DFT results

Ni(CH3N(CH3)CH2C(CH3)O)/Ni(111) / RPBE//rev-vdW-DF2 (remark: the same calculation in rev-vdW-DF2 missed its lab check) / formation energy (reference states: Ni(s), CH4(g), H2O(g), NH3(g), H2(g)) 6.68 eV
isolated neutral Cl–Ni diatomic system, lowest electronic state found, classical scattering by the repulsive part of the potential, by centre-of-mass energy / scalar-relativistic PBE0 (remark: not checked against measurements) / σMT(E = 100 eV) 2.91 Å² / σMT(E = 300 eV) 1.77 Å² / σMT(E = 1000 eV) 0.946 Å² / σMT(E = 3000 eV) 0.449 Å²
isolated neutral Sn–Lu diatomic system, lowest electronic state found, head-on collision, by centre-of-mass energy / scalar-relativistic LDA (remark: not checked against measurements) / distance of closest approach r0 at E = 1 eV 2.069 Å / distance of closest approach r0 at E = 3 eV 1.968 Å / distance of closest approach r0 at E = 10 eV 1.756 Å / distance of closest approach r0 at E = 30 eV 1.513 Å / distance of closest approach r0 at E = 100 eV 1.228 Å / distance of closest approach r0 at E = 300 eV 0.970 Å
zircon-type hafnium silicate, vacancy on the oxygen sublattice, net spin 0 μB at charge +2 and 1 μB at charge +1 / r²SCAN (remark: one charge is never the lowest (negative U); one vibration describes it poorly; such barriers missed their lab check, and real ones can be far lower) / classical electron capture barrier at charge +2 from the configuration coordinate diagram 1.05 eV / Marcus activation energy for electron capture by the defect in charge state +2 0.12 eV / classical barrier to hole trapping by the defect in charge state +1, from configuration-coordinate curves 0.01 eV / Marcus barrier for hole capture in charge state +1 0.01 eV
aqueous [Ni(C7H4O3)(H2O)4], octahedral, triplet, ligand bound by 1 carboxyl O and 1 phenolic O; ligand, in any protonation state: salicylate / ωB97M-V/SMD//B3LYP-D4 with no outer waters / Wiberg bond order from Ni to the ligand's phenolic O 0.24 / Wiberg bond order of the Ni–O(carboxyl) bond 0.22 / Ni–OH₂ bond order (Wiberg) 0.14
a free-standing (210) film of 16 cation layers cut from rock salt (Fm-3m) MgO, 2×1 cell, with 2 HF taken up on each face per 39 Å² cell / PBEsol on r2SCAN+rVV10 geometries (remark: not checked against measurements) / specific surface energy (mean of both faces, relative to the crystal and free HF at 0 K) -0.31 J/m² / energy relative to the bulk rock salt (Fm-3m) phase and free HF at 0 K -47.1 meV per cation / adsorption energy per HF relative to the bare film (negative if favorable) -2.515 eV
bare TiN(100), reaction [C5H7O2]* + Mo(MeCp)(CO)2(NO) → [C5H7O2]Mo(MeCp)(CO)(NO)* + CO (Mo(MeCp)(CO)2(NO) = dicarbonyl(methylcyclopentadienyl)(nitrosyl)molybdenum) at a full inhibitor layer of acetylacetone (enol) (bound by Hacac → C5H7O2* + ½ H2; 3.4 per nm²), less one molecule per cell,, 1.78 nm² cell, gas at 10 Pa / transition-state theory on rev-vdW-DF2//r2SCAN+rVV10 (remark: not checked against measurements; an unconfirmed saddle; with estimated vibrations) / log10 of the surface reaction rate constant relative to the adsorbed state, k in s⁻¹, T = 250 °C -9.6
the gas-phase protolysis RuCp2 + CH3OH → Ru(CH3O)Cp + CpH / ωB97M-V//ωB97X-D3(BJ) (remark: this method missed its lab check on transition metals' reaction enthalpies) / ΔH of reaction at 298 K 257.6 kJ mol⁻¹ / Gibbs free energy change for the reaction at 100 °C and 1 bar 233.1 kJ mol⁻¹ / Gibbs free energy change for the reaction at 200 °C and 1 bar 227.3 kJ mol⁻¹ / Gibbs free energy change for the reaction at 300 °C and 1 bar 221.7 kJ mol⁻¹ / Gibbs free energy change for the reaction at 400 °C and 1 bar 216.2 kJ mol⁻¹
one Cu atom on free-standing monolayer 1H-MoS2 with two S vacancies, one in each face and as close as they can be, at 2% biaxial tension / RPBE on r2SCAN+rVV10 geometries (remark: not checked against measurements) / penetration barrier through the sheet from the landing site 2.34 eV
the gas-phase dissociation BCl2(OMe)⁻ → BCl(OMe)⁻ + Cl / ωB97M-V//ωB97X-D3(BJ) (remark: not checked against measurements; the ion is at best metastable) / energy of dissociation at 0 K 3.83 eV
amorphous gallium-zinc oxide (2:1 Ga:Zn), interstitial H (charge 0; as H on metal; nearest metals Zn at 1.7 Å, Ga at 1.9 Å, Ga at 2.6 Å, Zn at 2.8 Å and Ga at 3.4 Å) / HSE06 on r2SCAN geometries (remark: not checked against measurements; a learned potential made the glass; the structure isn't a minimum in HSE06; this form is never the stable one in HSE06) / overall ESR hyperfine broadening from In, Ga and H nuclei (standard deviation σ) 18.7 mT / standard deviation of the full EPR spectrum due to In, Ga and H hyperfine splittings excluding the largest-contributing nucleus 6.1 mT / participation ratio (PR) of the spin density as a fraction of a roughly 170-atom cell 0.036
freestanding (10-10)-oriented α-Al2O3 (corundum structure, R-3c) film 12 cation layers thick, indexed on a 4.8 × 4.8 × 13.0 Å cell, with 6 HF taken up on each face per 62 Å² cell / r2SCAN+rVV10 (remark: not checked against measurements) / mean cation–H2O bond distance for 1-fold coordinated H2O at the surface 1.87 Å / average Bader charge on surface H2O species coordinated to 1 metal atom 0.00 e
isolated neutral Ru–I diatomic system, lowest electronic state found, spin-unrestricted / scalar-relativistic r2SCAN / spin-squared expectation value ⟨S²⟩ at 0.8 Å 0.76 / spin-squared expectation value ⟨S²⟩ at 0.9 Å 0.76 / spin-squared expectation value ⟨S²⟩ at 1 Å 0.76 / spin-squared expectation value ⟨S²⟩ at 1.1 Å 0.76 / spin-squared expectation value ⟨S²⟩ at 1.2 Å 0.76 / spin-squared expectation value ⟨S²⟩ at 1.3 Å 3.76
baddeleyite-type hafnia, nitrogen replacing oxygen complexed with tin replacing hafnium, charge +4, at a 3-fold site of O, C1 symmetry / PBEsol at r2SCAN's lattice / average distance between the defect N atom and 2 neighboring O atoms 1.363 Å
glassy InGaZnO4, O atom (bonded to 1 In, 1 Ga and 1 Zn at 1.84 to 2.01 Å), defect-free, quenched sample 4 / r²SCAN (remark: such values missed their lab check; a learned potential made the glass) / C_Q (e²qQ/h) of ¹⁷O 4.89 MHz / EFG tensor asymmetry 0.55
copper dialuminide in I4/mcm, tetragonal, titanium replacing aluminum / PBEsol + defect scattering theory (remark: not checked against measurements) / direction-averaged residual resistivity per atomic percent in the dilute limit 10.7 μΩ cm per at.%
*CH3C(CH)C(CH2)CH3 → *CH3C(CH)C(CH)CH3 + *H over Ru(10-11) / rev-vdW-DF2 / C-H bond length in the transition state (breaking bond) 1.56 Å / ν_imag of the transition state (magnitude, slab frozen) 826 cm^-1 / net atomic Bader charges summed over the adsorbate in the transition state -0.68 e / zero-point energy correction to the forward activation energy -0.09 eV
SiI2* ⟶ SiI* + I* at the Si-terminated (011) facet of IrSi (lattice constants b < a < c) / r2SCAN+rVV10//rev-vdW-DF2 (remark: not checked against measurements; an adsorbate has partly split) / ΔEr (each adsorbed species calculated separately) 0.06 eV
polar orthorhombic (Pca21) ZrO2 with Sb on 6.25% of the cation sites and compensating vacancies on 1.56% of the O sites, stress-free, one quasi-random Zr30Sb2O63 cell / r²SCAN (remark: not checked against measurements) / a 5.313 Å / unit-cell edge b 5.082 Å / lattice parameter c 5.115 Å
amorphous SiO2 containing one OH for every six silicon atoms (simulated as Si36O75H6), one Ne atom, at one cell's bottleneck, in a ring of 12 Si and 12 O atoms, centred 2.45 Å from the nearest atom of the undisturbed glass, closest contact Ne to O 2.58 Å / r2SCAN+rVV10 (remark: the glass is a bond-switching model) / hop length d over the migration barrier 3.4 Å / maximum displacement of any glass atom between the initial and final states of the hop 0.1 Å / migration energy Em for that individual jump from its shallower side, computed with coarser settings 0.09 eV / hopping barrier for that one jump from its deeper minimum, using coarser settings 0.17 eV
zinc blende gallium arsenide in F-43m, cubic, gold replacing gallium / DD-RSH-CAM / shortest Au–As bond length, q = 0 2.47 Å / off-centre displacement of the Au atom at charge 0 0.04 Å / shortest Au–As bond length, q = -1 2.46 Å / off-centre displacement of the Au atom at charge -1 0.06 Å / shortest Au–As bond length, q = -2 2.45 Å / off-centre displacement of the Au atom at charge -2 0.09 Å
amorphous In-Zn oxide (In:Zn = 2:1), O atom (bonded to 4 In and 1 Zn; to 3 In and 1 Zn without the defect; 2.88 Å from the defect) at an O vacancy holding one H (charge +1; as H on metal; the missing O was bonded to 3 In and 1 Zn; nearest metals Zn at 2.2 Å, In at 2.2 Å, In at 2.3 Å, In at 2.3 Å and Zn at 3.4 Å) / r²SCAN (remark: not checked against measurements; a learned potential made the glass; without the cell's charged background, about 0.2 eV higher per unit of positive charge; with the core hole its sign may differ) / initial-state ΔBE(O 1s) vs. the O mean in the defect-free film 0.23 eV / defect-induced initial-state shift in the O 1s binding energy of the same atom 0.10 eV
H2O on OH/H-terminated GaN(10-10), one OH per top Ga and one H per top N, coverage 1.01 per nm², intact / r2SCAN+rVV10 / Bader net charge on the adsorbed molecule or its fragments -0.02 e / change in vacuum level on adsorption -0.23 eV
reaction CH2CCH* + O* → CH2CC* + OH* on the Ir(211) surface / rev-vdW-DF2 (remark: this method missed its lab check) / barrier height from the separately adsorbed reactants 1.81 eV